compound, space group, case, method, remark, result
clean Cu(100) surface, -, "surface Cu atom (bonded to 8 Cu, and to O of the adsorbate; 0.1 Å above the adsorbate-free surface's top heavy atom; one of 2 alike) beside intact adsorbed H2O2, at a coverage of 0.99/nm²", r2SCAN+rVV10, "at best metastable, as a reacted form is lower", shortest bond length Cu-Cu 2.49 Å; longest bond length Cu-Cu 2.63 Å; bond length Cu-O (to the adsorbate) 2.19 Å
elementary step CH3OH* + I* → CH3O* + HI* on Mo(111), -, -, rev-vdW-DF2, not checked against measurements, reaction energy (each species adsorbed separately) 1.31 eV
hafnon (HfSiO4), -, "silicon-on-hafnium antisite next to substitutional lanthanum on the hafnium site, charge -2, spin 1/2, about C1 symmetry, nucleus: O with 2 Si at 1.64 to 1.71 Å and 1 La at 2.46 Å, 1.71 Å from the atom with the most spin", DD-PBE0 on HSE06 geometries, -, isotropic ¹⁷O hyperfine coupling a -59.4 MHz; axial ¹⁷O hyperfine coupling b (A∥ = a + 2b) -5.94 MHz; quadrupole coupling eQVzz/h of ¹⁷O -6.07 MHz; net spin on the atom (in its Voronoi cell) 0.038 electrons
a-Ga-Zn-O (cation ratio Ga:Zn = 1:5), -, "O atom (bonded to 3 Zn; to 4 Zn without the defect; 3.25 Å from the defect) at interstitial H (charge +1; as a hydroxyl; nearest metals Zn at 2.4 Å, Zn at 2.5 Å, Zn at 2.6 Å, Zn at 2.6 Å and Ga at 2.8 Å)", r2SCAN, such values missed their lab check; a learned potential made the glass, quadrupole coupling C_Q of ¹⁷O 3.32 MHz; field-gradient asymmetry η 0.44
Bi3 Sb1 Te6, R-3m, "ruthenium interstitial, ordered alloy", r2SCAN+rVV10 with HSE06 band edges, a lower state may be missing; a charge may not be stable; a further charge may be stable; this method missed its lab check, lowest stable charge -2 e
Pca2_1 Hf0.5Zr0.5O2 (111) slab in vacuum (5 cation layers), -, "slab with 4 additional O per side in a 45 Å² cell forming surface peroxide, c as the polar axis, Hf planes alternating with Zr planes", PBEsol on r2SCAN+rVV10 geometries, not checked against measurements; includes the effect of the field from its faces' net charge, "excess energy per surface area (mean of both faces, relative to the crystal and free O2 at 0 K) 1.854 J/m²; energy relative to the bulk monoclinic (P21/c) phase and free O2 at 0 K 580.4 meV per cation; energy change from the bare film (per O added as a peroxide, taking up O2, negative if favorable) 0.357 eV"
Mg-doped antipolar orthorhombic Pbca Hf0.5Zr0.5O2 with 3.12% Mg on the cation sites and 1.56% charge-compensating O vacancies on the O sites, -, "coherent with the (001) plane of the polar phase at +1% biaxial strain, in its own most stable orientation, one SQS supercell (Zr16Hf15MgO63)", LDA, not checked against measurements, energy relative to the polar Pca21 film -17.5 meV per formula unit
amorphous In-Zn oxide (In:Zn = 1:5), -, "Zn atom (bonded to 4 O; 3.55 Å from the defect) at an O vacancy holding two H (charge +2; as one H on metal and a hydroxyl; the missing O was bonded to 4 Zn; nearest metals Zn at 1.7 Å, Zn at 2.0 Å, Zn at 2.2 Å, Zn at 2.6 Å and In at 3.1 Å)", r2SCAN, such values missed their lab check; a learned potential made the glass; includes a lasting rearrangement of the glass, quadrupole coupling C_Q of ⁶⁷Zn -51.9 MHz; field-gradient asymmetry η 0.69
C1 Hf1, Fm-3m, "ruthenium diffusion via vacancies, substituting for Hf, as a complex with a vacant Hf site", PBEsol on r2SCAN geometries, the same calculation in r2SCAN missed its lab check; a lower path may be missing, activation energy of diffusion at a fixed vacancy concentration 3.19 eV
N2H4 on Ru(10-15) in the presence of preadsorbed acac (1.8 ligands/nm²), -, "1.69 nm² cell, acac: acetylacetonate", r2SCAN+rVV10//rev-vdW-DF2, the same calculation in rev-vdW-DF2 missed its lab check on clean surfaces; the clean surface's cell may differ in width, change in adsorption energy from the clean surface (positive if weaker) -0.56 eV
A-type La2O3, -, "vacant oxygen site next to substitutional nitrogen on the oxygen site, charge -1, at a 4-fold site of O and a 6-fold site of O, Cs symmetry, atom: the defect's N, with 4 La as neighbours", r2SCAN, -, "on-site force constant (stiffest axis, with all other atoms held) 12.1 eV/Å²; on-site force constant (middle axis, with all other atoms held) 11.5 eV/Å²; on-site force constant (softest axis, with all other atoms held) 8.75 eV/Å²"
gaseous Co(CO)(NO)(py), -, name: carbonyl(nitrosyl)(pyridine)cobalt, G0W0@ωB97X-D3(BJ)//ωB97X-D3(BJ), not checked against measurements; spin-contaminated, "binding energy of occupied level 7 (counted from the highest, with levels of like energy grouped) 8.2 eV; binding energy of occupied level 8 (counted from the highest, with levels of like energy grouped) 8.2 eV; binding energy of occupied level 9 (counted from the highest, with levels of like energy grouped) 8.5 eV; binding energy of occupied level 10 (counted from the highest, with levels of like energy grouped) 9.3 eV; binding energy of occupied level 11 (counted from the highest, with levels of like energy grouped) 10.7 eV; binding energy of occupied level 12 (counted from the highest, with levels of like energy grouped) 11.6 eV"
the gas-phase dissociative ionization e⁻ + AlMe3(PMe3) → AlMe3⁺ + PMe3 + 2 e⁻, -, -, CCSD(T)//ωB97X-D3(BJ), not checked against measurements, thermochemical threshold energy at 0 K 9.89 eV
structurally amorphous Ru24Mo36N40, -, generated by melt quenching, LDA on PBEsol geometries, a learned potential made the glass, density of states at the Fermi level 0.56 states/(eV atom)
"hydroxylated monoclinic ZrO2(001), with 7.5 bridging OH per nm²", -, "band of the bend of OH bonded to two Zr (the 3rd highest in wavenumber of 4 such; 3 modes per cell) at the reacting site after the step O-H* + MoO2Cl2 → O-MoO2Cl* + HCl, 1.1 nm² cell", r2SCAN+rVV10, such values missed their lab check in r2SCAN+rVV10; the product may have lower forms, harmonic wavenumber of the band's lowest mode 712 cm-1; harmonic wavenumber of the band's highest mode 747 cm-1; harmonic wavenumber (as seen by a field normal to the surface) 718 cm-1; harmonic wavenumber (as seen by a field parallel to the surface) 732 cm-1
rutile TiO2, P4_2/mnm, "substitutional iridium on the titanium site, total magnetic moment 1 μB for q = 0 and 0 μB for q = -1", DD-r2SCAN, depends on the cell's size; the host also self-traps holes; such values missed their lab check, vertical emission energy if radiative (hole capture at charge -1) 1.30 eV; vertical photoionization energy (hole release from charge 0) 2.58 eV
clean Pd(111) surface, -, "N atom (in C6H14NSi; bonded to 2 C and Si) of reacted SiH3(NiPr2) (split into C6H14NSi (on Pd) and 3 × H (on Pd)), at a coverage of 0.95/nm²", r2SCAN+rVV10, other products may be lower, shortest bond length N-C 1.48 Å; longest bond length N-C 1.49 Å; bond length N-Si 1.69 Å; height above the adsorbate-free surface's top heavy atom 3.3 Å
OH* on Si-terminated HfSi(210) (cell axes b < c < a), -, -, optB88-vdW//rev-vdW-DF2, the same calculation in rev-vdW-DF2 missed its lab check, formation energy (against H2O(g) and H2(g)) -1.37 eV
"F-covered α-cristobalite SiO2(101), 4.9 F per nm²", -, "ligand transfer F* + SiBr(CH3)3 → Br* + SiF(CH3)3, which hands Br to a top Si atom (originally bonded to 3 O and 1 F), 1.63 nm² surface cell", r2SCAN+rVV10, -, zero-point correction to the activation barrier (from the adsorbed state) -0.01 eV; zero-point correction to the transition-state energy (relative to the separated reactants) 0.01 eV; zero-point correction to the adsorption energy before reaction 0.03 eV; zero-point correction to the reaction energy (from the separated reactants to the separated products) -0.02 eV
first intermediate in the aqueous cleavage of the Si-N bond of SiF2-NH in the ring SiF2NH(SiH2NH) (a cluster model of silicon nitride) by H3PO4, -, "3 further explicit waters, etchant at 1 mol/L, associative path; at this point: adduct", B3LYP-D4/C-PCM, -, Si-N distance (bond to the leaving group) 1.768 Å; Si-O distance (new bond) 1.943 Å; angle between the new bond and the bond to the leaving group 86 degrees
(110)-oriented silicon in which every top surface atom carries one H atom, -, "etch step (*Si)(*SiH)2SiH + H2O(g) + H2O(g) → (*SiH)2SiH(OH) + *SiH + H2O(g) (H2O breaking the Si-Si back bond, with a second H2O as the proton's relay), 1.25 nm² surface cell", r2SCAN+rVV10, "its k-points omit Γ, so the gap may be too wide", "highest occupied level of the slab (before the step, relative to vacuum) -5.31 eV; lowest unoccupied level of the slab (before the step, relative to vacuum) -3.23 eV; highest occupied level of the slab (after the step, with any gaseous product gone, relative to vacuum) -5.11 eV; lowest unoccupied level of the slab (after the step, with any gaseous product gone, relative to vacuum) -3.00 eV"
ferroelectric Pca2_1 Hf0.5Zr0.5O2(001) film sandwiched between Mo(110) electrodes under short-circuit conditions, -, "8 cation planes thick, ordered alloy, bcc Mo strained to fit the film, abrupt single-domain model, polarization counted from cubic fluorite, with W in place of all the outermost cations and 1 O added for each outermost cation at its top interface, polarized toward the top interface", LDA on r2SCAN+rVV10 geometries, not checked against measurements, shift of the top interface's electron barrier from the stoichiometric interface's 0.06 eV
the reaction N2* → 2 N* on Al/Cu-terminated θ-CuAl2(101), -, -, harmonic transition-state theory on rev-vdW-DF2, this method missed its lab check on barriers, log10 of the forward rate constant in s⁻¹ (200 °C) 5.3; log10 of the forward rate constant in s⁻¹ (300 °C) 5.9; log10 of the forward rate constant in s⁻¹ (400 °C) 6.4; log10 of the reaction probability per collision from the gas (300 °C) -6.5
"dissociation of adsorbed SiH3Cl into adsorbed SiH2Cl and H on I-covered, Si-terminated tetragonal MoSi2(112) (5.6 I nm⁻²)", -, surface cell area 1.24 nm², rev-vdW-DF2, "not checked against measurements; the surface itself rearranges; the layer rearranges into a higher form than its reference, and a lower one may exist; an adsorbed state may be short-lived; the search may have missed a lower arrangement of the layer", reaction energy (each species adsorbed separately) 0.06 eV